## Y single atom + 21.8° 5/7 tilt GB (N-N bonds) in free-standing h-BN monolayer, adsorbed state for incidence from below
r²SCAN+rVV10 results
remark: this method missed its lab check
Δz from the sheet mid-plane (positive upward): -2.18 Å

## a W vacancy near the interface of amorphous HfO2 on monolayer WS2, 3.1 Å into the monolayer WS2 from interface 2, at a site bonded to 6 S
TASK results
remark: one site in one model; a metastable level in HSE06; the carrier is trapped on other atoms nearby; not converged with the cell's size; the same calculation in HSE06 missed its lab check
thermodynamic charge transition level ε(+1/0) relative to the valence band maximum of monolayer WS2: 0.16 eV

## amorphous SiO2 surface with OH at an areal density of 4.1 nm⁻², O atom (bonded to C and Hf; accepting an H bond from O; one of 4 alike) of intact adsorbed Hf(OiPr)4, surface concentration Γ = 0.34 nm⁻²
HSE06 ΔSCF on r²SCAN+rVV10 geometries results
remark: its lab check passed, but had no case like this; one small patch, and a learned potential made the glass; the surface is metastable, as it has a lower form; at best metastable, as a reacted form is lower
O 1s core-level binding energy (CLBE, from the surface's pre-adsorption vacuum level, aligned to one measured peak): 536.32 eV
O 1s core-level shift with respect to the substrate line: -1.85 eV

## trigonal Pd2Al3 [#164], suspended (10-10)-oriented film, 1.17 nm in thickness,, 10 atomic planes, both outermost planes Al, [0001] transport at 300 K
RPBE on rescaled r²SCAN geometries results
remark: not checked against measurements
ballistic electrical conductance per unit width with a rigid -0.2 eV shift of the Fermi level: 4.84 G₀/nm
ballistic electrical conductance per unit width with a rigid -0.1 eV shift of the Fermi level: 4.91 G₀/nm
ballistic electrical conductance per unit width with a rigid +0.1 eV shift of the Fermi level: 5.61 G₀/nm
ballistic electrical conductance per unit width with a rigid +0.2 eV shift of the Fermi level: 5.73 G₀/nm